Formula & Case & Method & Remark & Result \\
\hline
V_O with 2 added H near the a-Al₂O₃/a-InGaZn₄O₇ interface & at a depth of 0.7 Å in amorphous Al₂O₃ from interface 1 & HISS & one site in one model; includes a wider rearrangement of the stack; not checked against measurements & E_B (positive = exothermic binding) from 2 atomic H, same charge +1 on both sides of the reaction 2.47 eV; E_B (positive = exothermic binding) from 2 atomic H, same charge 0 on both sides of the reaction 4.86 eV \\
V_O with 2 added H near the a-SiO₂/a-InGaZnO₄ interface & at a depth of 5.6 Å in amorphous SiO₂ from interface 1 & HSE06 & one site in one model; the passivant doesn't stay bonded at the defect; includes a wider rearrangement of the stack; an unsure charge correction; not checked against measurements & total binding energy with respect to 2 isolated H atoms (positive = stable), Fermi level at the a-InGaZnO₄ valence band edge 10.78 eV; total binding energy with respect to 2 isolated H atoms (positive = stable), Fermi level at the middle of the a-InGaZnO₄ band gap 8.16 eV; binding energy against dissociation into 2 free H atoms (positive = bound), at E_F = E_C of amorphous InGaZnO₄ 5.53 eV \\
V_O with 2 added H near the a-Al₂O₃/a-InGa₃Zn₂O₈ interface & at a depth of 4.9 Å in amorphous InGa₃Zn₂O₈ from interface 1 & r2SCAN & one site in one model; a lower structure may be missing; the passivant doesn't stay bonded at the defect; a nearby site is lower; a lower state of another sort isn't counted; includes a wider rearrangement of the stack; an unsure charge correction; not checked against measurements & total binding energy with respect to 2 isolated H atoms (positive = stable), Fermi level at the a-InGa₃Zn₂O₈ valence band edge 9.10 eV; total binding energy with respect to 2 isolated H atoms (positive = stable), Fermi level at the middle of the a-InGa₃Zn₂O₈ band gap 7.39 eV; binding energy against dissociation into 2 free H atoms (positive = bound), at E_F = E_C of amorphous InGa₃Zn₂O₈ 5.68 eV \\
V_O with 2 added H near the a-HfO₂/a-In₃GaZn₂O₈ interface & at a depth of 0.5 Å in amorphous In₃GaZn₂O₈ from interface 2 & HSE06 & one site in one model; the defect moves or rebonds away from this site; a lower structure may be missing; the passivant doesn't stay bonded at the defect; its depth differs with its charge; not checked against measurements & total binding energy with respect to 2 isolated H atoms (positive = stable), Fermi level at the a-In₃GaZn₂O₈ valence band edge 9.35 eV; total binding energy with respect to 2 isolated H atoms (positive = stable), Fermi level at the middle of the a-In₃GaZn₂O₈ band gap 7.09 eV; binding energy against dissociation into 2 free H atoms (positive = bound), at E_F = E_C of amorphous In₃GaZn₂O₈ 4.82 eV \\
2 H added to a Ga vacancy near the interface of a-HfO₂ deposited on a-InGa₃Zn₂O₈ & at a depth of 3.0 Å in amorphous InGa₃Zn₂O₈ from interface 1 & r2SCAN & one site in one model; includes a wider rearrangement of the stack; not checked against measurements & E_B (positive = exothermic binding) from 2 atomic H, same charge 0 on both sides of the reaction 7.59 eV; E_B (positive = exothermic binding) from 2 atomic H, same charge -1 on both sides of the reaction 8.66 eV; binding energy against dissociation into 2 free H atoms (positive = bound), at E_F = E_C of amorphous InGa₃Zn₂O₈ 7.61 eV \\
V_O–2H complex near the a-Al₂O₃/bixbyite In₂O₃(001) interface & in bixbyite In₂O₃, 0.0 Å from interface 1 & HISS & one site in one model; not checked against measurements & E_B (positive = exothermic binding) from 2 atomic H, same charge +2 on both sides of the reaction 5.97 eV; E_B (positive = exothermic binding) from 2 atomic H, same charge 0 on both sides of the reaction 4.49 eV; binding energy (positive if bound) relative to 2 free H atoms (Fermi level at the CBM of bixbyite In2O3) 4.70 eV \\